Compound & Case & Functional & Remark & Result \\
\hline
amorphous Ga-Zn oxide (Ga:Zn = 2:1) & O atom (bonded to 2 Ga and 2 Zn; to 1 Ga and 2 Zn without the defect; 2.75 Å from the defect) at interstitial H (charge -1; as H on metal; nearest metals Ga at 1.6 Å, Zn at 1.8 Å, Ga at 3.0 Å, Ga at 3.1 Å and Ga at 3.2 Å) & r2SCAN & such values missed their lab check; a learned potential made the glass; usually not the lowest form at this charge; includes a lasting rearrangement of the glass; the sign means little, as η is near 1 & ¹⁷O NMR quadrupolar coupling parameter C_Q 2.33 MHz; quadrupolar asymmetry 0.93 \\
a-InZnO (In:Zn = 5:1) & O atom (bonded to 3 In and 1 Zn at 2.07 to 2.27 Å), defect-free quenched configuration #3 & r2SCAN & such values missed their lab check; a learned potential made the glass & ¹⁷O NMR quadrupolar coupling parameter C_Q 2.56 MHz; quadrupolar asymmetry 0.85 \\
amorphous In-Zn oxide (In:Zn = 1:3) & O atom (bonded to 1 In and 3 Zn; to 1 In and 4 Zn without the defect; 2.58 Å from the defect) at an O vacancy (charge 0; the missing O was bonded to 2 In and 1 Zn; nearest metals Zn at 1.2 Å, In at 1.9 Å, In at 2.1 Å, Zn at 3.2 Å and Zn at 3.4 Å) & r2SCAN & such values missed their lab check; a learned potential made the glass & ¹⁷O NMR quadrupolar coupling parameter C_Q -1.84 MHz; quadrupolar asymmetry 0.48 \\
non-crystalline Ga₂O₃ & O atom (neighbours Ga at 1.89 Å (which has 5 O), Ga at 1.90 Å (4 O), Ga at 1.99 Å (5 O), Ga at 2.10 Å (4 O); 3.97 Å from the defect) at an O vacancy holding one H (charge -1; as H on metal; the missing O was bonded to 3 Ga; nearest metals Ga at 1.6 Å, Ga at 1.9 Å, Ga at 2.1 Å, Ga at 3.2 Å and Ga at 3.4 Å) & HSE06 on r2SCAN geometries & such values missed their lab check; a learned potential made the glass; metals trap two of the electrons & ¹⁷O NMR quadrupolar coupling parameter C_Q 2.86 MHz; quadrupolar asymmetry 0.40 \\
amorphous indium gallium zinc oxide with an atomic ratio of In:Ga:Zn = 10:1:1 & O atom (bonded to 3 In at 2.08 to 2.13 Å), defect-free quenched configuration #5 & r2SCAN & such values missed their lab check; a learned potential made the glass & ¹⁷O NMR quadrupolar coupling parameter C_Q 4.31 MHz; quadrupolar asymmetry 0.61 \\
a-InZnO (In:Zn = 1:2) & O atom (bonded to 1 In and 3 Zn; to 2 In and 2 Zn without the defect; 1.75 Å from the defect) at interstitial H (charge -1; as a hydroxyl; nearest metals Zn at 2.4 Å, Zn at 2.4 Å, In at 2.6 Å, In at 2.7 Å and Zn at 2.7 Å) & LAK on r2SCAN geometries & such values missed their lab check; a learned potential made the glass; it may ionize in a larger cell; metals trap two of the electrons, and in HSE06 such forms are almost never as stable as charge +1; includes a lasting rearrangement of the glass & ¹⁷O NMR quadrupolar coupling parameter C_Q 1.11 MHz \\
amorphous In-Ga-Zn oxide (In:Ga:Zn = 2:1:3) & O atom (bonded to 3 In and 1 Zn; to 3 In without the defect; 3.62 Å from the defect) at an O vacancy holding two H (charge +2; as one H on metal and a hydroxyl; the missing O was bonded to 2 In and 2 Zn; nearest metals In at 2.1 Å, In at 2.2 Å, Zn at 2.6 Å, Zn at 3.1 Å and Zn at 3.2 Å) & LAK on r2SCAN geometries & such values missed their lab check; a learned potential made the glass & ¹⁷O NMR quadrupolar coupling parameter C_Q 1.08 MHz \\
amorphous indium gallium zinc oxide with an atomic ratio of In:Ga:Zn = 4:1:1 & O atom (bonded to 3 In at 2.08 to 2.13 Å), defect-free quenched configuration #5 & HSE06 on r2SCAN geometries & such values missed their lab check; a learned potential made the glass & ¹⁷O NMR quadrupolar coupling parameter C_Q 4.75 MHz \\
amorphous indium gallium zinc oxide with an atomic ratio of In:Ga:Zn = 1:4:1 & O atom (bonded to 1 In and 2 Ga at 1.85 to 2.13 Å), defect-free quenched configuration #3 & r2SCAN & such values missed their lab check; a learned potential made the glass & ¹⁷O NMR quadrupolar coupling parameter C_Q 4.96 MHz; quadrupolar asymmetry 0.46 \\
amorphous indium gallium zinc oxide with an atomic ratio of In:Ga:Zn = 3:2:1 & O atom (bonded to 2 In, 1 Ga and 1 Zn at 2.07 to 2.16 Å), defect-free quenched configuration #3 & HSE06 on r2SCAN geometries & such values missed their lab check; a learned potential made the glass & ¹⁷O NMR quadrupolar coupling parameter C_Q 2.71 MHz \\
a-InZnO (In:Zn = 2:1) & O atom (bonded to 2 In and 2 Zn; 3.35 Å from the defect) at an O vacancy (charge 0; the missing O was bonded to 4 In; nearest metals In at 2.0 Å, In at 2.0 Å, In at 2.5 Å, In at 2.6 Å and In at 3.3 Å) & LAK on r2SCAN geometries & such values missed their lab check; a learned potential made the glass; it may ionize in a larger cell; includes a lasting rearrangement of the glass & ¹⁷O NMR quadrupolar coupling parameter C_Q 2.15 MHz \\
amorphous indium gallium zinc oxide with an atomic ratio of In:Ga:Zn = 1:2:1 & O atom (bonded to 1 In and 3 Zn; 3.69 Å from the defect) at an O vacancy (charge +2; the missing O was bonded to 2 In, 1 Ga and 1 Zn; nearest metals In at 2.3 Å, In at 2.5 Å, Ga at 2.5 Å, Zn at 2.5 Å and In at 3.3 Å) & LAK on r2SCAN geometries & such values missed their lab check; a learned potential made the glass & ¹⁷O NMR quadrupolar coupling parameter C_Q -2.12 MHz \\
amorphous In-Zn oxide (In:Zn = 1:5) & O atom (bonded to 1 In and 3 Zn; to 1 In and 2 Zn without the defect; 3.12 Å from the defect) at an O vacancy (charge 0; the missing O was bonded to 1 In and 3 Zn; nearest metals Zn at 1.7 Å, In at 1.8 Å, Zn at 2.1 Å, Zn at 2.2 Å and Zn at 3.2 Å) & HSE06 on r2SCAN geometries & such values missed their lab check; a learned potential made the glass; includes a lasting rearrangement of the glass & ¹⁷O NMR quadrupolar coupling parameter C_Q 4.29 MHz \\
non-crystalline In₂O₃ & O atom (bonded to 4 In at 2.18 to 2.28 Å), defect-free quenched configuration #7 & HSE06 on r2SCAN geometries & such values missed their lab check; a learned potential made the glass & ¹⁷O NMR quadrupolar coupling parameter C_Q 2.22 MHz \\
amorphous indium gallium zinc oxide with an atomic ratio of In:Ga:Zn = 1:3:6 & O atom (bonded to 1 Ga and 2 Zn; 2.55 Å from the defect) at an O vacancy with one H 2.3 Å away (charge -1; as H on metal; the missing O was bonded to 1 Ga and 3 Zn; the metals nearest to the vacant site are Ga at 1.5 Å, Zn at 1.7 Å, Zn at 1.7 Å, Zn at 2.6 Å and In at 3.4 Å) & r2SCAN & such values missed their lab check; a learned potential made the glass; metals trap two of the electrons, and in HSE06 such forms are almost never as stable as charge +1 & ¹⁷O NMR quadrupolar coupling parameter C_Q 4.94 MHz; quadrupolar asymmetry 0.82 \\
amorphous indium gallium zinc oxide with an atomic ratio of In:Ga:Zn = 5:1:3 & O atom (of a hydroxyl; neighbours Zn at 2.02 Å (which has 4 O), Zn at 2.03 Å (4 O), Zn at 2.08 Å (4 O); H at 0.997 Å; 1.0 Å from the defect) at interstitial H (charge +1; as a hydroxyl; nearest metals Zn at 2.3 Å, Zn at 2.4 Å, Zn at 2.6 Å, In at 2.8 Å and Zn at 3.0 Å) & HSE06 on r2SCAN geometries & such values missed their lab check; a learned potential made the glass & ¹⁷O NMR quadrupolar coupling parameter C_Q -3.99 MHz; quadrupolar asymmetry 0.57 \\
a-InGaO (In:Ga = 2:1) & O atom (bonded to 3 In; 3.65 Å from the defect) at an O vacancy (charge +2; the missing O was bonded to 2 In and 1 Ga; nearest metals Ga at 2.0 Å, In at 2.0 Å, In at 2.5 Å, In at 3.4 Å and In at 3.4 Å) & r2SCAN & such values missed their lab check; a learned potential made the glass & ¹⁷O NMR quadrupolar coupling parameter C_Q 5.59 MHz; quadrupolar asymmetry 0.55 \\
amorphous InGaZnO4 (cooled at 3 K/ps) & O atom (bonded to 3 In and 1 Ga; 2.88 Å from the defect) at interstitial H (charge +1; as a hydroxyl; nearest metals Ga at 2.4 Å, Zn at 2.5 Å, In at 2.6 Å, In at 3.1 Å and Zn at 3.1 Å) & LAK on r2SCAN geometries & such values missed their lab check; a learned potential made the glass & ¹⁷O NMR quadrupolar coupling parameter C_Q 2.26 MHz \\
amorphous In-Ga-Zn oxide (In:Ga:Zn = 1:3:2) & O atom (bonded to 1 In and 2 Ga; 3.63 Å from the defect) at interstitial H (charge -1; as H on metal; nearest metals Ga at 1.8 Å, In at 2.1 Å, Ga at 2.5 Å, Zn at 2.6 Å and Ga at 2.6 Å) & LAK on r2SCAN geometries & such values missed their lab check; a learned potential made the glass; usually not the lowest form at this charge & ¹⁷O NMR quadrupolar coupling parameter C_Q 4.54 MHz \\
a-InGaO (In:Ga = 3:1) & O atom (bonded to 4 In at 2.11 to 2.19 Å), defect-free quenched configuration #6 & r2SCAN & such values missed their lab check; a learned potential made the glass & ¹⁷O NMR quadrupolar coupling parameter C_Q -1.95 MHz; quadrupolar asymmetry 0.56 \\
a-GaZnO (Ga:Zn = 1:5) & O atom (bonded to 4 Zn; 3.12 Å from the defect) at interstitial H (charge -1; as a hydroxyl; nearest metals Zn at 2.5 Å, Zn at 2.6 Å, Zn at 2.7 Å, Zn at 2.8 Å and Zn at 2.9 Å) & LAK on r2SCAN geometries & such values missed their lab check; a learned potential made the glass; metals trap two of the electrons, and in HSE06 such forms are almost never as stable as charge +1; includes a lasting rearrangement of the glass & ¹⁷O NMR quadrupolar coupling parameter C_Q 2.00 MHz \\
a-GaZnO (Ga:Zn = 5:1) & O atom (bonded to 3 Ga; 3.47 Å from the defect) at interstitial H (charge -1; as a hydroxyl; nearest metals Ga at 2.4 Å, Ga at 2.5 Å, Ga at 2.6 Å, Ga at 2.6 Å and Ga at 2.9 Å) & HSE06 on r2SCAN geometries & such values missed their lab check; a learned potential made the glass; metals trap two of the electrons; includes a lasting rearrangement of the glass & ¹⁷O NMR quadrupolar coupling parameter C_Q 5.89 MHz \\
amorphous indium gallium zinc oxide with an atomic ratio of In:Ga:Zn = 1:1:4 & O atom (bonded to 1 Ga and 3 Zn; 2.69 Å from the defect) at an O vacancy holding one H (charge +1; as H on metal; the missing O was bonded to 2 Ga and 2 Zn; nearest metals Ga at 1.8 Å, Ga at 1.9 Å, Zn at 2.5 Å, Zn at 2.7 Å and Zn at 3.3 Å) & r2SCAN & such values missed their lab check; a learned potential made the glass; includes a lasting rearrangement of the glass & ¹⁷O NMR quadrupolar coupling parameter C_Q -1.70 MHz; quadrupolar asymmetry 0.76 \\
amorphous In-Ga oxide (In:Ga = 1:1) & O atom (bonded to 1 In and 2 Ga at 1.83 to 2.07 Å), defect-free, quenched sample 7 & r2SCAN & such values missed their lab check; a learned potential made the glass & ¹⁷O NMR quadrupolar coupling parameter C_Q 5.57 MHz; quadrupolar asymmetry 0.36 \\
amorphous indium gallium zinc oxide with an atomic ratio of In:Ga:Zn = 2:1:2 & O atom (bonded to 2 In and 2 Zn; 3.15 Å from the defect) at an O vacancy with one H 2.1 Å away (charge -1; as H on metal; the missing O was bonded to 3 In and 1 Zn; the metals nearest to the vacant site are Zn at 1.7 Å, In at 1.7 Å, In at 2.1 Å, In at 2.6 Å and Zn at 3.6 Å) & LAK on r2SCAN geometries & such values missed their lab check; a learned potential made the glass; it may ionize in a larger cell; metals trap two of the electrons, and in HSE06 such forms are almost never as stable as charge +1 & ¹⁷O NMR quadrupolar coupling parameter C_Q -2.08 MHz \\
a-InGaO (In:Ga = 1:2) & O atom (bonded to 3 Ga at 1.85 to 1.94 Å), defect-free quenched configuration #3 & HSE06 on r2SCAN geometries & such values missed their lab check; a learned potential made the glass & ¹⁷O NMR quadrupolar coupling parameter C_Q 6.74 MHz \\
amorphous indium gallium zinc oxide with an atomic ratio of In:Ga:Zn = 1:1:2 & O atom (bonded to 2 In and 2 Zn; 2.94 Å from the defect) at an O vacancy (charge +2; the missing O was bonded to 4 In; nearest metals In at 2.3 Å, In at 2.4 Å, In at 2.4 Å, Zn at 2.8 Å and In at 3.3 Å) & r2SCAN & such values missed their lab check; a learned potential made the glass; includes a lasting rearrangement of the glass & ¹⁷O NMR quadrupolar coupling parameter C_Q -3.00 MHz; quadrupolar asymmetry 0.28 \\
amorphous In-Ga-Zn oxide (In:Ga:Zn = 3:1:2) & O atom (bonded to 1 In and 2 Ga; to 2 In and 2 Ga without the defect; 3.81 Å from the defect) at an O vacancy (charge 0; the missing O was bonded to 4 In; nearest metals In at 2.0 Å, In at 2.1 Å, In at 2.2 Å, In at 2.6 Å and Ga at 3.5 Å) & LAK on r2SCAN geometries & such values missed their lab check; a learned potential made the glass; includes a lasting rearrangement of the glass & ¹⁷O NMR quadrupolar coupling parameter C_Q 3.69 MHz \\
amorphous indium gallium zinc oxide with an atomic ratio of In:Ga:Zn = 2:3:1 & O atom (bonded to 3 Ga at 1.83 to 1.95 Å), defect-free quenched configuration #8 & r2SCAN & such values missed their lab check; a learned potential made the glass & ¹⁷O NMR quadrupolar coupling parameter C_Q 5.41 MHz; quadrupolar asymmetry 0.43 \\
a-InZnO (In:Zn = 1:1) & O atom (bonded to 3 In and 1 Zn; 3.01 Å from the defect) at an O vacancy holding two H (charge +2; as one H on metal and a hydroxyl; the missing O was bonded to 3 In; nearest metals In at 1.9 Å, In at 2.3 Å, In at 2.7 Å, Zn at 3.3 Å and Zn at 3.4 Å) & LAK on r2SCAN geometries & such values missed their lab check; a learned potential made the glass; includes a lasting rearrangement of the glass & ¹⁷O NMR quadrupolar coupling parameter C_Q -2.73 MHz \\
a-GaZnO (Ga:Zn = 1:2) & O atom (bonded to 1 Ga and 3 Zn at 1.89 to 2.04 Å), defect-free quenched configuration #6 & r2SCAN & such values missed their lab check; a learned potential made the glass & ¹⁷O NMR quadrupolar coupling parameter C_Q -2.84 MHz; quadrupolar asymmetry 0.73 \\
a-InGaO (In:Ga = 1:5) & O atom (bonded to 3 Ga; 2.76 Å from the defect) at an O vacancy holding one H (charge +1; as H on metal; the missing O was bonded to 4 Ga; nearest metals Ga at 1.9 Å, Ga at 2.1 Å, Ga at 2.5 Å, Ga at 2.7 Å and Ga at 3.0 Å) & HSE06 on r2SCAN geometries & such values missed their lab check; a learned potential made the glass; the structure isn't a minimum in HSE06; includes a lasting rearrangement of the glass & ¹⁷O NMR quadrupolar coupling parameter C_Q 7.02 MHz \\